First-principles data

With DFT-PBEsol, we obtain for Ba$_2$SbAsO$_7$ [No. 74] a formation energy of -2.01 eV per atom.
Calculations on Na$_2$Zn$_2$GeSn [No. 187] with DFT-HSE06 yield a formation energy of -0.06 eV per atom.
Calculations on LaYNb2O8 [I-4] with LAK (remark: doubtful: it includes the strain energy of another functional's geometry) yield a formation energy of -3.45 eV per atom.
Calculations on RbTaO3 [Cmmm] with SevenNet-0+D3(BJ) (machine-learned potential) yield a formation energy of -2.68 eV per atom.